First-principles data

Bi1 S3 Sb1 (Pmn2₁, #31) was studied in HSE06+D3(BJ), where its calculated smallest direct gap equals 1.924 eV.

Within r²SCAN+D3(BJ)-ATM, L1₂-ordered Pd₃Ag is found to have a density of states within about 0.2 eV of the Fermi level of 0.979 states/eV per atom, a Drude plasma energy (mean over directions) of 6.686 eV and a resistivity times mean free path, ρλ (mean over directions) of 6.739 10⁻¹⁶ Ω m².